Simulation summary

r2SCAN+U run on Ni2MnGeO6 (R3), at 600 K finished: cubic forces at classical thermal displacements percent of harmonic = 19, four phonon percent of heat carrying phonons scattering = 5, tunnelling percent of conductivity = 8
r2SCAN run on Sr2BN2I (P21/m), at 300 K finished: cubic forces at classical thermal displacements percent of harmonic = 17, four phonon percent of heat carrying phonons scattering = 16, tunnelling percent of conductivity = 9